Crystal & Symmetry & Theory & Volume [Å^3/atom] \\
\hline
indium aluminum arsenide (InAl5As6) & P3m1, no. 156 & GFN1-xTB (tight binding) & 22 \\